Compound, Method, Remark, Thermodynamic energy threshold E_thr at 0 K [eV]
the gas-phase dissociative electron attachment e⁻ + ReCl → Re + Cl⁻, r2SCAN-D4//ωB97X-D3(BJ), "not checked against measurements; includes a large, rough spin-orbit shift; a ground state's spin is unsure", 0.07
gas-phase dissociative ionization e⁻ + Ti(NH2)(NMe2) → Ti(NH2)⁺ + NMe2 + 2 e⁻, r2SCAN-D4//ωB97X-D3(BJ), not checked against measurements; a structure keeps a stray imaginary mode, 9.89
gas-phase dissociative ionization e⁻ + RuMe4 → RuMe3 + CH3⁺ + 2 e⁻, B2GP-PLYP-D3(BJ)//ωB97X-D3(BJ), not checked against measurements, 12.48
the gas-phase dissociative ionization e⁻ + TiOF → TiO⁺ + F + 2 e⁻, ωB97M-V//ωB97X-D3(BJ), not checked against measurements, 12.71